DFT results

B3LYP-D4/C-PCM run on fourth transition state in the aqueous cleavage of the Si-N bond of SiF3-NHSiH3 (a cluster model of silicon nitride) by F⁻, 4 further explicit waters, etchant at 1 mol/L, associative path; at this point: Si-N breaks finished: Si-N distance (bond to the leaving group) = 3.039 Å, magnitude of the imaginary frequency = 72 cm-1
r2SCAN + transition-state theory with a kT/h prefactor run on •Si≡O3 defect near the interface of SiO2 on Si-strained Si0.75Ge0.25(110), 4.3 Å into the amorphous SiO2 from interface 2, total charge 0, reaction: Si• + H2S → Si-SH + H (remark: one path at one site in one model; the bonds that change differ from those named; an end point may not be fully relaxed; may include a change elsewhere in the stack; only one step of a longer route, starting from an intermediate; not checked against measurements) finished: log10 of the zero-point-corrected reverse rate per second (at 125 °C) = 7.7, log10 of the zero-point-corrected reverse rate per second (at 400 °C) = 10.0
r2SCAN run on cubic BN (boron nitride) (space group No. 216), native B interstitial (B_{i}), spin magnetic moments of 0 and 1 μB in charge states +1 and 0, respectively, metastable in charge state 0 (remark: such values missed their lab check) finished: emission width at 0 K (electron capture at charge +1) = 0.45 eV, emission width at 0 K (hole capture at charge 0) = 0.71 eV
r2SCAN run on In (space group I4/mmm), body-centred tetragonal structure, in shear on (011) along [1-11], other stresses relaxed (remark: in r2SCAN the structure is unstable, or nearly so, even before it's strained) finished: volume change (at 1.4% shear strain) = 0.0 %, volume change (at 3.5% shear strain) = 0.1 %, volume change (at 5.2% shear strain) = 0.2 %, volume change (at 6.1% shear strain) = 0.3 %, volume change (at 7% shear strain) = 0.3 %, volume change (at 7.4% shear strain) = 0.3 %
r2SCAN run on amorphous In-Ga-Zn oxide (In:Ga:Zn = 1:2:1), O atom (bonded to 1 Ga and 3 Zn; 3.76 Å from the defect) at interstitial H (charge -1; as H on metal; nearest metals Ga at 1.6 Å, Zn at 2.1 Å, In at 2.8 Å, Zn at 3.0 Å and Zn at 3.2 Å) (remark: not checked against measurements; a learned potential made the glass; usually not the lowest form at this charge; without the cell's charged background, about 0.2 eV higher per unit of positive charge; with the core hole its sign may differ) finished: initial-state O 1s binding-energy shift (relative to its element's mean in the defect-free film) = 0.20 eV, initial-state O 1s binding-energy shift (relative to the same atom without the defect) = -0.12 eV
r2SCAN ΔSCF on r2SCAN+rVV10 geometries run on α-cristobalite SiO2(101) with 4.9 single silanols per nm², C atom (in a molecule with no bond to the surface; bonded to 4 C; one of 2 alike) of intact adsorbed 2,2,6,6-tetramethyl-3,5-heptanedione (enol), coverage 0.61 per nm² (remark: not checked against measurements) finished: core-level C 1s binding-energy shift (relative to C bonded to 4 C in gaseous Hthd, a mean over 2 such atoms) = 0.20 eV, initial-state part of the C 1s shift (relative to C bonded to 4 C in gaseous Hthd, a mean over 2 such atoms) = 0.78 eV, final-state (screening) part of the C 1s shift (relative to C bonded to 4 C in gaseous Hthd, a mean over 2 such atoms) = -0.58 eV
HSE06//r2SCAN+rVV10 run on GaN(10-10) from a bare start, with 2.0 N per nm² substituted, each by 3 Br, lateral cell area of 0.99 nm² finished: highest occupied level of the slab's upper half (relative to vacuum) = -7.38 eV, lowest unoccupied level of the slab's upper half (relative to vacuum) = -3.79 eV
r2SCAN run on O vacancy with added NH near the interface of Al2O3 on Al0.25Ga0.75N(0001), 0.8 Å from the Ga-face Al0.25Ga0.75N (0001) interface (interface 1) into the amorphous Al2O3 (remark: one site in one model; a nearby site is lower; a lower state of another sort isn't counted; a lower structure may be missing; not checked against measurements) finished: binding energy (positive if bound) relative to a free NH radical (charge +2 before and after) = 2.43 eV, binding energy (positive if bound) relative to a free NH radical (Fermi level at the VBM of Al0.25Ga0.75N) = 2.49 eV, binding energy (positive if bound) relative to a free NH radical (Fermi level at mid-gap of Al0.25Ga0.75N) = 5.39 eV